{"formula": "Pb2ZnO2Cl2", "sg": "C2/m", "case": "scheme: MBD-FI, parts: layers", "xc": "HSE06+MBD-FI (on r2SCAN+rVV10's structures)", "HSE06 exfoliation energy per unit area with many-body dispersion (MBD-FI) [meV/Å^2]": 16.9}
{"formula": "HgPb2O2I2", "sg": "C2/m, No. 12", "case": "scheme: MBD-FI, parts: layers", "xc": "HSE06+MBD-FI (on r2SCAN+rVV10's structures)", "HSE06 exfoliation energy per unit area with many-body dispersion (MBD-FI) [meV/Å^2]": 16.8}
{"formula": "AlGeTe", "sg": "R-3m", "case": "scheme: MBD-FI, parts: layers", "xc": "HSE06+MBD-FI (on r2SCAN+rVV10's structures)", "HSE06 exfoliation energy per unit area with many-body dispersion (MBD-FI) [meV/Å^2]": 13.4}
{"formula": "ZrOTe", "sg": "P4/nmm, No. 129", "case": "scheme: MBD-FI, parts: layers", "xc": "HSE06+MBD-FI (on r2SCAN+D4's structures)", "HSE06 exfoliation energy per unit area with many-body dispersion (MBD-FI) [meV/Å^2]": 22.8}
{"formula": "1T-PtSe2", "case": "scheme: MBD-FI, parts: layers", "xc": "HSE06+MBD-FI (on r2SCAN+rVV10's structures)", "HSE06 exfoliation energy per unit area with many-body dispersion (MBD-FI) [meV/Å^2]": 17.2}
{"formula": "CrO(PO4)", "sg": "P4/n", "case": "scheme: MBD-FI, parts: layers", "xc": "HSE06+MBD-FI (on r2SCAN+rVV10's structures)", "HSE06 exfoliation energy per unit area with many-body dispersion (MBD-FI) [meV/Å^2]": 18.4}
{"formula": "CrHfTe4", "sg": "P2/m", "case": "scheme: MBD-FI, parts: layers", "xc": "HSE06+MBD-FI (on r2SCAN+rVV10's structures)", "HSE06 exfoliation energy per unit area with many-body dispersion (MBD-FI) [meV/Å^2]": 18.44}
{"formula": "Ge3Sb2O9", "sg": "P6_3/m, No. 176", "case": "scheme: MBD-FI, parts: layers", "xc": "HSE06+MBD-FI (on r2SCAN+rVV10's structures)", "HSE06 exfoliation energy per unit area with many-body dispersion (MBD-FI) [meV/Å^2]": 33.4}
{"formula": "Sn3Bi2Se6", "sg": "R-3m, No. 166", "case": "scheme: MBD-FI, parts: layers", "xc": "HSE06+MBD-FI (on r2SCAN+rVV10's structures)", "HSE06 exfoliation energy per unit area with many-body dispersion (MBD-FI) [meV/Å^2]": 12.5}
{"formula": "AlAsO3", "sg": "R-3, No. 148", "case": "scheme: MBD-FI, parts: layers", "xc": "HSE06+MBD-FI (on r2SCAN+D4's structures)", "HSE06 exfoliation energy per unit area with many-body dispersion (MBD-FI) [meV/Å^2]": 9.73}
{"formula": "orthorhombic PdS2", "sg": "Pbca, No. 61", "case": "scheme: MBD-FI, parts: layers", "xc": "HSE06+MBD-FI (on r2SCAN+rVV10's structures)", "HSE06 exfoliation energy per unit area with many-body dispersion (MBD-FI) [meV/Å^2]": 24.1}
{"formula": "CuSbTe", "sg": "C2/m, No. 12", "case": "scheme: MBD-FI, parts: layers", "xc": "HSE06+MBD-FI (on r2SCAN+rVV10's structures)", "HSE06 exfoliation energy per unit area with many-body dispersion (MBD-FI) [meV/Å^2]": 20.4}
{"formula": "PbFCl-type PbIF", "case": "scheme: MBD-FI, parts: layers", "xc": "HSE06+MBD-FI (on r2SCAN+rVV10's structures)", "HSE06 exfoliation energy per unit area with many-body dispersion (MBD-FI) [meV/Å^2]": 10.3}
{"formula": "MnCoO4", "sg": "Pmc2_1, No. 26", "case": "scheme: MBD-FI, parts: layers", "xc": "HSE06+MBD-FI (on r2SCAN+U+rVV10's structures)", "HSE06 exfoliation energy per unit area with many-body dispersion (MBD-FI) [meV/Å^2]": 16.3}
{"formula": "Sb2Si3O9", "sg": "P63/m", "case": "scheme: MBD-FI, parts: layers", "xc": "HSE06+MBD-FI (on r2SCAN+D4's structures)", "HSE06 exfoliation energy per unit area with many-body dispersion (MBD-FI) [meV/Å^2]": 35.54}
{"formula": "I-Cu2MoS4", "sg": "I-42m", "case": "scheme: MBD-FI, parts: layers", "xc": "HSE06+MBD-FI (on r2SCAN+D4's structures)", "HSE06 exfoliation energy per unit area with many-body dispersion (MBD-FI) [meV/Å^2]": 19.3}
{"formula": "Bi3B5O12", "sg": "Pnma, No. 62", "case": "scheme: MBD-FI, parts: layers", "xc": "HSE06+MBD-FI (on r2SCAN+rVV10's structures)", "HSE06 exfoliation energy per unit area with many-body dispersion (MBD-FI) [meV/Å^2]": 57.06}
{"formula": "CoGa2Se4", "sg": "P-3m1", "case": "scheme: MBD-FI, parts: layers", "xc": "HSE06+MBD-FI (on r2SCAN+rVV10's structures)", "HSE06 exfoliation energy per unit area with many-body dispersion (MBD-FI) [meV/Å^2]": 13.19}
{"formula": "Mn7As10O18Br8", "sg": "P-1, No. 2", "case": "scheme: MBD-FI, parts: layers", "xc": "HSE06+MBD-FI (on r2SCAN+U+rVV10's structures)", "HSE06 exfoliation energy per unit area with many-body dispersion (MBD-FI) [meV/Å^2]": 10.1}